Computed values

Compound & Space group & Method & Remark & Atomic volume [A^3/atom] \\
\hline
Mg$_{2}$SrTl & P4/mmm, #123 & PET-MAD-S 1.6 (machine-learned potential) & doubtful: it relaxed to a cell whose proportions differ from the given one's by over 8% & 29 \\
Si$_{4}$TiW & F222, #22 & r2SCAN & - & 14 \\